Calculated properties

Crystal & Space group & System & Functional & Result \\
\hline
β-Ge3N4 & P63/m, No. 176 & at 5 GPa & OFR2 & average volume per atom 12.1 Å³ per atom \\
PbCdSe2 & R-3m & +2% uniaxial strain along [0001], other dimensions held & r2SCANh & calculated smallest direct gap 1.569 eV \\